First-principles data

compound & symmetry & system & method & result \\
\hline
ScNb3O9 & C2/c & - & r2SCAN meta-GGA & E_form -2.96 eV per atom \\
A15 Nb3Si & - & interstitial B atom & r2SCAN meta-GGA & B binding energy (one added atom) -0.72 eV; relaxation volume of one B interstitial 9.8 Å³; net spin moment change of the simulation cell after inserting one boron atom 0.00 μ_B \\